Task: estimate the RPBE//r2SCAN+rVV10 result for the etch step *HfF5 + *O + HF(g) + H2O(g) → *HfF5-F + *O-H + H2O(g) (HF splitting its H-F bond over HfF5 and O, with H2O as the proton's relay) on fluorinated monoclinic HfO2(-111), with 18.3 F per nm² (1.31 nm² cell) (remark: not checked against measurements; a barrierless path may exist; a higher saddle may lie on the way; other bonds change too; the product isn't quite the equation's; the saddle covers only a later part of the step; the saddle covers only part of the step; the saddle may be that of another motion; the surface is metastable, as it has a lower form).
Answer: reverse barrier from the adsorbed products -0.16 eV

Task: estimate the HSE06 result for arsenic at the silicon position in α-quartz SiO2 (charge 0, spin 1/2, about C2 symmetry, nucleus: Si with 4 O at 1.61 to 1.63 Å, 3.13 Å from the atom with the most spin, mean of 2 alike) (remark: this charge is never the stable one; the isotropic part lacks core polarization).
Answer: ²⁹Si Fermi contact term 0.40 MHz and silicon-29 dipolar hyperfine coupling constant (A∥ − A_iso)/2 0.28 MHz

Q: What does r2SCAN+rVV10 give for the reaction Zn-O + H2O → Zn-OH + H-O of one molecule with one Zn-O bond in amorphous InGaZnO4 (at one 2.05 Å bond picked for a low transition state, with the attacked Zn bonded to 4 O, and the leaving O to 2 Ga and 2 Zn at angles of 99°, 113° and 126° to the bond) (remark: this method missed its lab check on reaction energies; a learned potential made the glass; other bonds change too; the search is unsure in glasses with a metal)?
A: The energy of reaction from the separated gas molecule and glass, negative when energetically favored is -0.46 eV.

Q: What does PBEsol on HSE06 geometries give for a silicon interstitial in diamond cubic Si (charge +1, spin 1/2, about C3v symmetry, nucleus: Si with 4 Si at 2.38 to 2.39 Å, 2.79 Å from the atom with the most spin) (remark: this charge is never the stable one; the isotropic part lacks core polarization)?
A: The ²⁹Si Fermi contact term is -93.4 MHz and the silicon-29 dipolar hyperfine coupling constant (A∥ − A_iso)/2 is 0.00 MHz.

Q: What does PBE0-D3(BJ) give for gaseous HfH(OMe)3?
A: The dipole moment of the molecule, μ is 2.69 D, the highest occupied molecular orbital (HOMO) energy is -7.58 eV, the theoretical H-L gap is 7.27 eV, the zero-point correction is 342.3 kJ mol⁻¹, the standard molar entropy S°_m(298 K) is 470 J/(mol K) and the harmonic frequency of the mode with the highest IR intensity is 1221 cm⁻¹.

Q: What does transition-state theory on r2SCAN+rVV10 give for the reaction MoCl5 → MoCl4* + Cl* at a full inhibitor layer of 2,2,6,6-tetramethyl-3,5-heptanedione (enol) (bound by Hthd → C11H19O2* + ½ H2; 1.3 per nm²), less one molecule per cell, on clean (110) surface of molybdenum (1.54 nm² supercell, gas pressure 10 Pa) (remark: not checked against measurements; an upper limit; with estimated vibrations)?
A: The base-10 logarithm of the reactive sticking coefficient, 400 °C is 0.0.

Q: What does optB86b-vdW give for a stack of MoS2, MoS2 and WS2 (bottom to top) in AbA BcB AbA stacking (sites lettered from the bottom, anions in capitals, strained to a common lattice) (remark: not checked against measurements)?
A: The VBM relative to the vacuum level above is -5.463 eV and the vacuum-aligned CBM (top-side vacuum reference) is -4.344 eV.

Task: estimate the rev-vdW-DF2 result for the elementary step CH3NCO* + * → CH3N* + CO* on Ru(10-11) (remark: this method missed its lab check).
Answer: forward activation barrier from the adsorbed reactant 0.43 eV and transition-state level on the energy profile, with the gas-phase reactant as zero -1.76 eV